Compound & Space group & System & Theory & Result \\
\hline
OZn & - & Sn(Zn)-V(Zn), defect charge +1, electron spin 1/2, point symmetry ~C1 & r2SCAN on HSE06 geometries & total spin population on the O atoms 0.92 electrons; total spin population on the Sn atoms 0.00 electrons; total spin population on the Zn atoms 0.08 electrons \\
low quartz (O2Si) & - & O(i)-O(i), defect charge -1, electron spin 1/2, point symmetry ~C1 & HSE06 & total spin population on the O atoms 1.00 electrons; total spin population on the Si atoms 0.00 electrons \\
monoclinic O2Zr & P21/c & Si(Zr) defect, defect charge -1, electron spin 1/2, point symmetry ~C1 & PBEsol on HSE06 geometries & total spin population on the O atoms 0.35 electrons; total spin population on the Si atoms 0.56 electrons; total spin population on the Zr atoms 0.09 electrons \\